DFT results

formula  space group  case  theory  remark  electron effective mass [m_e]  measured
orthorhombic HInO2  Pmn21, #31  -  DFT (PBE)  -  0.24  -
orthorhombic CO6Si2  C222, #21  -  DFT (PBEsol)  -  0.54  -
tetragonal ordered LiCl0.8Br0.2  I4/mmm, #139  at 16 GPa  PW91  -  0.41  -
orthorhombic GeO6Si2  C222, #21  -1% uniaxial strain along [001]  DFT-LDA  -  0.54  -
ordered Bi2S1.5Te1.5  -  2D slab  PBE+D3(BJ)  -  0.14  -
Y2SiGeO7  Cm  -1% uniaxial strain along [010]  DFT (PBEsol)  -  0.47  -
trigonal Bi2O6Sr  P-31m, #162  -  MS2  -  0.39  -
tetragonal TiS2 (titanium(IV) sulfide)  I-42d, #122  at 0.5 GPa  DFT (PBEsol)  -  1.27  TiS2 (C6 (CdI2 type), P-3m1): electron mass = 1.5 m_e (9e+20 carriers per cm³, 298 K, n-type, slightly Ti-rich)
trigonal GeO4Ti  P312, #149  -1% biaxial strain in the (0001) plane  r2SCAN meta-GGA  -  1.91  -
orthorhombic BiI4Li  Imma, #74  +0.5% biaxial strain in the (001) plane  r2SCAN meta-GGA  -  0.40  -
orthorhombic Ba3HfO9Ti2  Pmm2, #25  +2.4% biaxial strain in the (100) plane, other dimensions held  DFT (PBE)  doubtful  0.88  -
monoclinic ordered Mg0.125Zn0.875O  Pm, #6  -1.5% uniaxial strain along [001], other dimensions held  DFT (PBEsol)  -  0.16  -
orthorhombic AsCaCdI  Pmm2, #25  at 1 GPa  r2SCAN meta-GGA  -  0.22  -
rhombohedral Al6MoO12  R-3, #148  -  DFT (PBEsol)  doubtful  6.18  -
monoclinic ordered In0.75Al0.25As  Pm, #6  -  LAK  -  0.06  -
Hf3ZrO8  Amm2  +3.38% shear strain between [010] and [100]  DFT (PBE)  -  0.92  -